An O atom (bonded to 3 In and 1 Ga at 1.91 to 2.22 Å) in InGaZnO4 in the amorphous state (defect-free, quenched sample 4) was studied in LAK on r²SCAN geometries (remark: such values missed their lab check; a learned potential made the glass), where its C_Q (e²qQ/h) of ¹⁷O equals 1.83 MHz.